DFT results

rev-vdW-DF2 predicts that the reaction SiH2I2* → SiH2I* + I* on Si-terminated CoSi2(111) precovered with 3.6 CO per nm² (1.12 nm² cell) has a d_TS(Si-I), breaking bond of 2.63 Å, a TS imaginary mode frequency with a frozen slab (absolute value) of 93 cm^-1, a q_Bader(ads) at the TS of -0.06 e and a change in forward activation energy on including zero-point energy of -0.04 eV.